First-principles data

HgSnAs2 in I-42d, #122 by r2SCAN+rVV10 -> formation enthalpy -0.04 eV/atom
MgHf(SO4)3 in R3c, #161 by r2SCAN meta-GGA -> formation enthalpy -2.11 eV/atom
monoclinic BiSbO4, no spin by r2SCAN meta-GGA -> formation enthalpy -1.08 eV/atom
Dy2Ta3Ge4 in P21/c by r2SCAN meta-GGA -> formation enthalpy -0.72 eV/atom
Cu2CdGeTe3Se in Cm, #8 by HSE06 hybrid DFT -> formation enthalpy -0.33 eV/atom
ZrCoCu in Imma by r2SCAN meta-GGA -> formation enthalpy -0.13 eV/atom
NbNi31 in I4/mmm, #139 by r2SCAN meta-GGA -> formation enthalpy -0.01 eV/atom
Cu2ZnSiTe2S2 in Fmm2, #42 by r2SCAN meta-GGA -> formation enthalpy -0.39 eV/atom
LuNbGe in P4/nmm, #129 by r2SCAN+rVV10 -> formation enthalpy -0.74 eV/atom
Cu2SiTe3 in Cc, #9 by r2SCANh -> formation enthalpy -0.16 eV/atom
Sr7AgZr8(BO3)16 in P-1, #2 by r2SCAN0 -> formation enthalpy -3.12 eV/atom
Ta2Sb4O11 in P-1, #2 by r2SCAN meta-GGA -> formation enthalpy -2.08 eV/atom
Sr15BeIn16O40 in P1, #1 by r2SCANh -> formation enthalpy -2.33 eV/atom
TcAlGe in I4/mmm, #139 by r2SCAN meta-GGA -> formation enthalpy -0.14 eV/atom
BaGdCl5 in C2/c by r2SCAN meta-GGA -> formation enthalpy -2.76 eV/atom
Sc2Rh5Sb in Pbam, #55 by r2SCAN meta-GGA -> formation enthalpy -0.86 eV/atom
Rb2SnP2 in Ibam, #72 by HSE06 hybrid DFT -> formation enthalpy -0.41 eV/atom
BaY2NiO5 in Immm, #71 by r2SCAN+U+rVV10 -> formation enthalpy -3.14 eV/atom
La8Sn5Bi in I-4, #82 by r2SCAN+rVV10 -> formation enthalpy -0.98 eV/atom
Pb7CuZr8O24 in P1, #1 by B3LYP -> formation enthalpy -2.68 eV/atom
CaMg4Ga2 in Cmmm by r2SCAN meta-GGA -> formation enthalpy -0.25 eV/atom
Y4ZrN5 in I4/mmm by r2SCAN meta-GGA -> formation enthalpy -1.95 eV/atom
CaMnGe2O6 in C2/c, #15 by r2SCAN+U -> formation enthalpy -2.33 eV/atom
L12 TiCo3 in Pm-3m, #221 by r2SCAN meta-GGA -> formation enthalpy -0.16 eV/atom
CuTaO3 in C2/m, #12 by r2SCAN+rVV10 -> formation enthalpy -2.30 eV/atom
Bi3InO6 in R-3, #148 by r2SCANh -> formation enthalpy -1.33 eV/atom
A15 V3Ge by r2SCAN+rVV10 -> formation enthalpy -0.40 eV/atom; vs measured: formation enthalpy -141.2 kJ/mol (cubic, 298 K)
Ti6Ga2C in P4/mmm, #123 by GGA-PBEsol -> formation enthalpy -0.52 eV/atom
CaPb15Se16 in Im-3m by r2SCAN+rVV10 -> formation enthalpy -0.77 eV/atom
Cd4OS3 in Pmn2_1, #31 by r2SCAN+rVV10 -> formation enthalpy -0.88 eV/atom
TaMoO4 in Cmmm, #65 by r2SCAN+U -> formation enthalpy -2.69 eV/atom
Li3Cu4 in R3 by r2SCAN meta-GGA -> formation enthalpy 0.01 eV/atom